Calculated properties

| Compound | Space group | System | Theory | Result |
|---|---|---|---|---|
| tetragonal Fe₂Pt₉Au | P4/mmm, No. 123 | substitutional Ni on the Pt site (site 3 of 4), substitution level 1/36 | r2SCAN | density of states within about 0.4 eV of the Fermi level 0.709 states/eV per atom; spin polarisation near the Fermi level -13.46 %; net spin moment of the cell 40.83 μB; largest spin moment on one atom 3.576 μB |
| Zr3SSe3Te2 | Cm | - | rev-vdW-DF2 | density of states within about 0.4 eV of the Fermi level 0.223 states/eV per atom |